Computed values

Crystal & Space group & Case & Method & Result \\
\hline
Ge$_{3}$Si$_{3}$N$_{8}$ & Pm & -1.5% biaxial strain in the (100) plane, other dimensions held & DFT (PBEsol) & strain energy E$_{s}$ 8.649 meV per atom; average in-plane stress (tensile positive) -8.044 GPa \\
monoclinic ordered K₀.₅Na₀.₅Pt₂Se₁.₅S₁.₅ & Cm, monoclinic & +1.6% (001) biaxial strain & DFT (PBE) & strain energy E$_{s}$ 3.356 meV per atom; average in-plane stress (tensile positive) 1.482 GPa \\
TaNbAl$_{10}$ & P312 & +2.25% biaxial strain in the (0001) plane & DFT (r2SCAN) & strain energy E$_{s}$ 9.174 meV per atom; average in-plane stress (tensile positive) 4.043 GPa \\
β-NiZn & Pm-3m & -1.2% uniaxial strain along [001] & MACE-MPA-0 (machine-learned potential) & strain energy E$_{s}$ 0.107 meV per atom; applied uniaxial stress (σ > 0 for tension) -0.266 GPa \\
W$_{2}$MoO$_{9}$ & Cmmm & +3.6% biaxial strain in the (001) plane, other dimensions held & SevenNet-l3i5 (machine-learned potential) & strain energy E$_{s}$ 48.88 meV per atom; average in-plane stress (tensile positive) 13.01 GPa \\
Sc$_{3}$AlN$_{4}$ & C2/m & -2.4% biaxial strain in the (001) plane & DFT (r2SCAN) & strain energy E$_{s}$ 19.62 meV per atom; average in-plane stress (tensile positive) -12.90 GPa \\
Pb$_{7}$GeO$_{8}$ & Cm & -1% biaxial strain in the (001) plane & rev-vdW-DF2 & strain energy E$_{s}$ 1.308 meV per atom; average in-plane stress (tensile positive) -0.975 GPa \\
zirconium monosilicide & P6$_{3}$/mmc & +1.6% biaxial strain in the (0001) plane, other dimensions held & DFT (LDA) & strain energy E$_{s}$ 6.922 meV per atom; average in-plane stress (tensile positive) 3.483 GPa \\